DFT results

At the vdW-DF-cx level, monoclinic Ga₂Te₂ClBr in Cm shows a m_e* of 0.41 m_e. At the r2SCAN+rVV10 level, rhombohedral PbSrSTe in R3m shows a m_e* of 0.24 m_e.